{"formula": "the gas-phase reaction Hf(CH3)2Cp2 + Si(OH)(CH3)(OSiH3)2 → Hf(OSi(CH3)(OSiH3)2)(CH3)Cp2 + CH4", "case": "second reactant: a molecular model of a silanol beside a methyl; surface modeled: a low-k organosilicate", "xc": "transition-state theory with Eckart tunneling on PBE0-D3(BJ)//ωB97X-D3(BJ)", "remark": "not checked against measurements; overstated, as the saddle lies below the reactants", "log10 k_HPL at 100 °C (k in cm³/molecule/s)": -18.5, "log10 k_HPL at 200 °C (k in cm³/molecule/s)": -18.5, "log10 k_HPL at 300 °C (k in cm³/molecule/s)": -18.5, "log10 k_HPL at 400 °C (k in cm³/molecule/s)": -18.4}
{"formula": "gas-phase reaction Ru(C2H5)Cp(CO)2 + Si(OH)4 → Ru(OSi(OH)3)(C2H5)(CO)2 + CpH", "case": "second reactant: a molecular model of a silanol, in a model with no Si-H; surface modeled: silica", "xc": "transition-state theory with Eckart tunneling on ωB97M-V//ωB97X-D3(BJ)", "remark": "not checked against measurements; another of the model's groups binds in the highest saddle, which may lie too low; part of the path wasn't followed, so the barrier may be higher", "log10 k_HPL at 100 °C (k in cm³/molecule/s)": -33.8, "log10 k_HPL at 200 °C (k in cm³/molecule/s)": -30.2, "log10 k_HPL at 300 °C (k in cm³/molecule/s)": -27.8, "log10 k_HPL at 400 °C (k in cm³/molecule/s)": -26.1}
{"formula": "the gas-phase protolysis HfF4 + HI → HfF3I + HF", "xc": "transition-state theory with Eckart tunneling on r2SCAN-D4//ωB97X-D3(BJ)", "remark": "the same calculation in ωB97M-V missed its lab check on rates", "log10 k_HPL at 100 °C (k in cm³/molecule/s)": -15.4, "log10 k_HPL at 200 °C (k in cm³/molecule/s)": -14.8, "log10 k_HPL at 300 °C (k in cm³/molecule/s)": -14.4, "log10 k_HPL at 400 °C (k in cm³/molecule/s)": -14.1}
{"formula": "the gas-phase ligand exchange MoH2Cp2 + Al(CH3)3 → MoH(CH3)Cp2 + AlH(CH3)2", "xc": "transition-state theory with Eckart tunneling on PW6B95-D3(BJ)//ωB97X-D3(BJ)", "remark": "not checked against measurements", "log10 k_HPL at 100 °C (k in cm³/molecule/s)": -33.8, "log10 k_HPL at 200 °C (k in cm³/molecule/s)": -29.9, "log10 k_HPL at 300 °C (k in cm³/molecule/s)": -27.4, "log10 k_HPL at 400 °C (k in cm³/molecule/s)": -25.6}
{"formula": "gas-phase abstraction Mo(N(CH3)2)4 + OH → Mo(CH3NCH2)(N(CH3)2)3 + H2O", "xc": "transition-state theory with Eckart tunneling on r2SCAN-D4//ωB97X-D3(BJ)", "remark": "not checked against measurements; in ωB97M-V at 300 °C it's limited by collisions, so only an upper bound; spin-contaminated; part of the path wasn't followed, so the barrier may be higher; overstated, as the saddle lies below the reactants", "log10 k_HPL at 100 °C (k in cm³/molecule/s)": -9.3, "log10 k_HPL at 200 °C (k in cm³/molecule/s)": -9.2, "log10 k_HPL at 300 °C (k in cm³/molecule/s)": -9.2, "log10 k_HPL at 400 °C (k in cm³/molecule/s)": -9.1}
{"formula": "gas-phase reaction H2O + Si(NH2)4 → NH3 + Si(OH)(NH2)3", "case": "second reactant: a molecular model of an amino group; surface modeled: silicon nitride", "xc": "transition-state theory with Eckart tunneling on PBE0-D3(BJ)//ωB97X-D3(BJ)", "remark": "not checked against measurements", "log10 k_HPL at 100 °C (k in cm³/molecule/s)": -22.8, "log10 k_HPL at 200 °C (k in cm³/molecule/s)": -20.8, "log10 k_HPL at 300 °C (k in cm³/molecule/s)": -19.5, "log10 k_HPL at 400 °C (k in cm³/molecule/s)": -18.5}
{"formula": "gas-phase reaction Si(CH3)3(N(CH3)2) + Si(OH)(NH2)3 → Si(CH3)3(OSi(NH2)3) + HN(CH3)2", "case": "second reactant: a molecular model of a silanol on nitride; surface modeled: silicon nitride", "xc": "transition-state theory with Eckart tunneling on PBE0-D3(BJ)//ωB97X-D3(BJ)", "remark": "not checked against measurements", "log10 k_HPL at 100 °C (k in cm³/molecule/s)": -24.7, "log10 k_HPL at 200 °C (k in cm³/molecule/s)": -23.1, "log10 k_HPL at 300 °C (k in cm³/molecule/s)": -22.1, "log10 k_HPL at 400 °C (k in cm³/molecule/s)": -21.4}
{"formula": "ligand redistribution Nb(CH3O)5(g) + Si2H6(g) → NbH(CH3O)4(g) + CH3OSiH2SiH3(g)", "xc": "transition-state theory with Eckart tunneling on PW6B95-D3(BJ)//ωB97X-D3(BJ)", "remark": "not checked against measurements", "log10 k_HPL at 100 °C (k in cm³/molecule/s)": -19.2, "log10 k_HPL at 200 °C (k in cm³/molecule/s)": -18.5, "log10 k_HPL at 300 °C (k in cm³/molecule/s)": -18.0, "log10 k_HPL at 400 °C (k in cm³/molecule/s)": -17.6}
{"formula": "the gas-phase ligand exchange Ir(acac)(CO)2 + SiCl4 → IrCl(CO)2 + SiCl3OC(CH3)(CHC(CH3)(O))", "case": "acac: acetylacetonate", "xc": "transition-state theory with Eckart tunneling on ωB97M-V//ωB97X-D3(BJ)", "remark": "not checked against measurements", "log10 k_HPL at 100 °C (k in cm³/molecule/s)": -27.9, "log10 k_HPL at 200 °C (k in cm³/molecule/s)": -25.3, "log10 k_HPL at 300 °C (k in cm³/molecule/s)": -23.6, "log10 k_HPL at 400 °C (k in cm³/molecule/s)": -22.3}
{"formula": "the gas-phase abstraction Ru(C2H5)Cp(CO)2 + OH → Ru(C2H4)Cp(CO)2 + H2O", "xc": "transition-state theory with Eckart tunneling on PW6B95-D3(BJ)//ωB97X-D3(BJ)", "remark": "not checked against measurements; overstated, as the saddle lies below the reactants", "log10 k_HPL at 100 °C (k in cm³/molecule/s)": -11.3, "log10 k_HPL at 200 °C (k in cm³/molecule/s)": -11.7, "log10 k_HPL at 300 °C (k in cm³/molecule/s)": -11.9, "log10 k_HPL at 400 °C (k in cm³/molecule/s)": -12.0}
{"formula": "gas-phase reaction MoO2Br2 + Si(OH)(NH2)3 → MoO2(OSi(NH2)3)Br + HBr", "case": "second reactant: a molecular model of a silanol on nitride; surface modeled: silicon nitride", "xc": "transition-state theory with Eckart tunneling on PW6B95-D3(BJ)//ωB97X-D3(BJ)", "remark": "not checked against measurements; another of the model's groups binds in the highest saddle, which may lie too low", "log10 k_HPL at 100 °C (k in cm³/molecule/s)": -16.5, "log10 k_HPL at 200 °C (k in cm³/molecule/s)": -16.6, "log10 k_HPL at 300 °C (k in cm³/molecule/s)": -16.7, "log10 k_HPL at 400 °C (k in cm³/molecule/s)": -16.7}
{"formula": "reaction of Rh(CH2CHCH2)(CO)2 with HCl to form RhCl(CO)2 and CH3CHCH2 in the gas phase", "xc": "transition-state theory with Eckart tunneling on r2SCAN-D4//ωB97X-D3(BJ)", "remark": "the same calculation in ωB97M-V missed its lab check on rates; a lower saddle may exist", "log10 k_HPL at 100 °C (k in cm³/molecule/s)": -20.2, "log10 k_HPL at 200 °C (k in cm³/molecule/s)": -18.8, "log10 k_HPL at 300 °C (k in cm³/molecule/s)": -17.8, "log10 k_HPL at 400 °C (k in cm³/molecule/s)": -17.1}
{"formula": "the gas-phase protolysis MoO2Cl2 + CH3OH → MoO2(CH3O)Cl + HCl", "xc": "transition-state theory with Eckart tunneling on CCSD(T)//ωB97X-D3(BJ)", "remark": "the same calculation in ωB97M-V missed its lab check on rates; its basis overbinds saddles with such heavy atoms, so the barrier is probably too low", "log10 k_HPL at 100 °C (k in cm³/molecule/s)": -18.2, "log10 k_HPL at 200 °C (k in cm³/molecule/s)": -17.4, "log10 k_HPL at 300 °C (k in cm³/molecule/s)": -16.8, "log10 k_HPL at 400 °C (k in cm³/molecule/s)": -16.4}
{"formula": "gas-phase reaction NH3 + Si(CH3)(OSiH3)3 → CH4 + Si(NH2)(OSiH3)3", "case": "second reactant: a molecular model of a methyl; surface modeled: a low-k organosilicate", "xc": "transition-state theory with Eckart tunneling on r2SCAN-D4//ωB97X-D3(BJ)", "remark": "not checked against measurements", "log10 k_HPL at 100 °C (k in cm³/molecule/s)": -40.3, "log10 k_HPL at 200 °C (k in cm³/molecule/s)": -34.7, "log10 k_HPL at 300 °C (k in cm³/molecule/s)": -31.0, "log10 k_HPL at 400 °C (k in cm³/molecule/s)": -28.3}
{"formula": "vapor-phase oxidative addition (OA) step IrCl(CO)3 + H2 → IrH2Cl(CO)3", "xc": "transition-state theory with Eckart tunneling on ωB97M-V//ωB97X-D3(BJ)", "remark": "this method missed its lab check on rates; may be far slower at low pressure", "log10 k_HPL at 100 °C (k in cm³/molecule/s)": -18.4, "log10 k_HPL at 200 °C (k in cm³/molecule/s)": -17.0, "log10 k_HPL at 300 °C (k in cm³/molecule/s)": -16.1, "log10 k_HPL at 400 °C (k in cm³/molecule/s)": -15.4}
{"formula": "the gas-phase abstraction HfF4 + H → HfF3 + HF", "xc": "transition-state theory with Eckart tunneling on ωB97M-V//ωB97X-D3(BJ)", "remark": "not checked against measurements; strong spin-orbit coupling is left out", "log10 k_HPL at 100 °C (k in cm³/molecule/s)": -23.9, "log10 k_HPL at 200 °C (k in cm³/molecule/s)": -20.9, "log10 k_HPL at 300 °C (k in cm³/molecule/s)": -19.0, "log10 k_HPL at 400 °C (k in cm³/molecule/s)": -17.7}
{"formula": "gas-phase reaction Ru(C2H5)Cp(CO) + Si(NH2)4 → RuH(NHSi(NH2)3)(C2H5)Cp(CO)", "case": "second reactant: a molecular model of an amino group; surface modeled: silicon nitride", "xc": "transition-state theory with Eckart tunneling on r2SCAN-D4//ωB97X-D3(BJ)", "remark": "not checked against measurements", "log10 k_HPL at 100 °C (k in cm³/molecule/s)": -24.8, "log10 k_HPL at 200 °C (k in cm³/molecule/s)": -22.8, "log10 k_HPL at 300 °C (k in cm³/molecule/s)": -21.5, "log10 k_HPL at 400 °C (k in cm³/molecule/s)": -20.6}
{"formula": "gas-phase conversion of CoCl2 to Co(SiH3)Cl via silylation by SiH4 with release of HCl", "xc": "transition-state theory with Eckart tunneling on r2SCAN-D4//ωB97X-D3(BJ)", "remark": "not checked against measurements", "log10 k_HPL at 100 °C (k in cm³/molecule/s)": -29.2, "log10 k_HPL at 200 °C (k in cm³/molecule/s)": -24.7, "log10 k_HPL at 300 °C (k in cm³/molecule/s)": -21.9, "log10 k_HPL at 400 °C (k in cm³/molecule/s)": -19.9}
{"formula": "ligand redistribution CrO2Cl2(g) + Al(CH3)3(g) → CrO2(CH3)Cl(g) + Al(CH3)2Cl(g)", "xc": "transition-state theory with Eckart tunneling on PW6B95-D3(BJ)//ωB97X-D3(BJ)", "remark": "not checked against measurements", "log10 k_HPL at 100 °C (k in cm³/molecule/s)": -15.6, "log10 k_HPL at 200 °C (k in cm³/molecule/s)": -15.6, "log10 k_HPL at 300 °C (k in cm³/molecule/s)": -15.5, "log10 k_HPL at 400 °C (k in cm³/molecule/s)": -15.4}
{"formula": "ligand redistribution MoCl5(g) + Zn(C2H5)2(g) → Mo(C2H5)Cl4(g) + Zn(C2H5)Cl(g)", "xc": "transition-state theory with Eckart tunneling on r2SCAN-D4//ωB97X-D3(BJ)", "remark": "not checked against measurements; overstated, as the saddle lies below the reactants", "log10 k_HPL at 100 °C (k in cm³/molecule/s)": -13.0, "log10 k_HPL at 200 °C (k in cm³/molecule/s)": -13.7, "log10 k_HPL at 300 °C (k in cm³/molecule/s)": -14.1, "log10 k_HPL at 400 °C (k in cm³/molecule/s)": -14.4}
{"formula": "gas-phase conversion of TiF4 to Ti(SiH3)F3 via silylation by Si2H6 with release of SiH3F", "xc": "transition-state theory with Eckart tunneling on CCSD(T)//ωB97X-D3(BJ)", "remark": "not checked against measurements; its basis overbinds saddles with such heavy atoms, so the barrier is probably too low", "log10 k_HPL at 100 °C (k in cm³/molecule/s)": -36.3, "log10 k_HPL at 200 °C (k in cm³/molecule/s)": -31.5, "log10 k_HPL at 300 °C (k in cm³/molecule/s)": -28.4, "log10 k_HPL at 400 °C (k in cm³/molecule/s)": -26.1}
{"formula": "gas-phase conversion of Ga(CH3)3 to Ga(SiH3)(CH3)2 via silylation by SiH4 with release of CH4", "xc": "transition-state theory with Eckart tunneling on CCSD(T)//ωB97X-D3(BJ)", "remark": "not checked against measurements; its basis overbinds saddles with such heavy atoms, so the barrier is probably too low", "log10 k_HPL at 100 °C (k in cm³/molecule/s)": -33.0, "log10 k_HPL at 200 °C (k in cm³/molecule/s)": -28.8, "log10 k_HPL at 300 °C (k in cm³/molecule/s)": -25.9, "log10 k_HPL at 400 °C (k in cm³/molecule/s)": -23.9}
{"formula": "gas-phase reaction HfCp2Cl2 + cyclo[NHSiH2NHSiH2] → Hf(cyclo[NSiH2NHSiH2])CpCl2 + CpH", "case": "second reactant: a molecular model of a silazane ring of two Si; surface modeled: silicon nitride", "xc": "transition-state theory with Eckart tunneling on PBE0-D3(BJ)//ωB97X-D3(BJ)", "remark": "not checked against measurements; a structure keeps a stray imaginary mode", "log10 k_HPL at 100 °C (k in cm³/molecule/s)": -30.2, "log10 k_HPL at 200 °C (k in cm³/molecule/s)": -27.2, "log10 k_HPL at 300 °C (k in cm³/molecule/s)": -25.2, "log10 k_HPL at 400 °C (k in cm³/molecule/s)": -23.7}
{"formula": "gas-phase reaction MoOF4 + cyclo[OSiH2OSiH2OSiH2] → MoO(OSiH2OSiH2OSiH2F)F3", "case": "second reactant: a molecular model of a siloxane ring of three Si; surface modeled: silica", "xc": "transition-state theory with Eckart tunneling on PW6B95-D3(BJ)//ωB97X-D3(BJ) (ωB97X-V for some structures)", "remark": "not checked against measurements", "log10 k_HPL at 100 °C (k in cm³/molecule/s)": -17.7, "log10 k_HPL at 200 °C (k in cm³/molecule/s)": -17.0, "log10 k_HPL at 300 °C (k in cm³/molecule/s)": -16.6, "log10 k_HPL at 400 °C (k in cm³/molecule/s)": -16.2}